Within r²SCAN, Cl11Cu2Li4Na3 in P-1, No. 2 is found to have a density of 2.39 g/cm³ and a cohesive energy of 3.22 eV/atom.
BBe2BrO3 in C2, No. 5 was studied in r²SCAN+rVV10, where its density equals 2.82 g/cm³ and its cohesive energy equals 5.96 eV/atom.
CaCuF6Li in P-31c, No. 163 was studied in r²SCAN, where its density equals 3.47 g/cm³ and its cohesive energy equals 4.32 eV/atom.
Within r²SCAN, BiBO3 in R3m is found to have a density of 7.20 g/cm³, an energy above competing phases of 44 meV/atom and a cohesive energy of 5.31 eV/atom.
Within GGA-PBE, CdLuNi4 in F-43m, No. 216 is found to have a density of 10.18 g/cm³, an energy above competing phases of -52 meV/atom, a cohesive energy of 4.35 eV/atom and a states at Fermi level of 0.75 per eV per atom.
Within r²SCAN, BC2NaO6 in C2221, No. 20 is found to have a density of 2.20 g/cm³, an energy above competing phases of 7 meV/atom and a cohesive energy of 5.77 eV/atom.
LiO6RhSi2 in C2/c, No. 15 was studied in r²SCAN, where its density equals 4.17 g/cm³ and its cohesive energy equals 5.71 eV/atom.
GeLa2Zn in Amm2, No. 38 was studied in r²SCAN, where its density equals 6.29 g/cm³ and its cohesive energy equals 3.98 eV/atom.
Within r²SCAN, Al3Ru2 in P-3m1, No. 164 is found to have a density of 6.14 g/cm³, an energy above competing phases of 279 meV/atom, a cohesive energy of 5.16 eV/atom and a states at Fermi level of 0.27 per eV per atom.
Co3Li5Mn2O10 in C2, No. 5 was studied in r²SCAN, where its density equals 4.70 g/cm³, its energy above competing phases equals 44 meV/atom and its cohesive energy equals 4.74 eV/atom.
CoF3 in P21/c, No. 14 was studied in r²SCAN+U, where its density equals 3.92 g/cm³. Experiment gives CoF3 (hexagonal, R-3c) a density of 3.88 g/cm³.
Cs2NiO6Tc in P-1, No. 2 was studied in r²SCAN+U, where its density equals 4.15 g/cm³ and its energy above competing phases equals 63 meV/atom.
Within r²SCAN, Rh2TiAl in I4/mmm is found to have a density of 8.31 g/cm³, a cohesive energy of 5.87 eV/atom and a states at Fermi level of 0.314 per eV per atom.
FeHO5Sc2 in P-3m1, No. 164 was studied in r²SCAN+rVV10, where its density equals 3.93 g/cm³, its energy above competing phases equals 57 meV/atom and its cohesive energy equals 6.11 eV/atom.
Bi4La2Mg3 in P-3m1, No. 164 was studied in r²SCAN+rVV10, where its density equals 6.61 g/cm³, its energy above competing phases equals 30 meV/atom and its cohesive energy equals 3.41 eV/atom.
Within r²SCAN, HLaRuSi in P4/nmm, No. 129 is found to have a density of 6.55 g/cm³, an energy above competing phases of 7 meV/atom, a cohesive energy of 5.17 eV/atom and a states at Fermi level of 0.29 per eV per atom.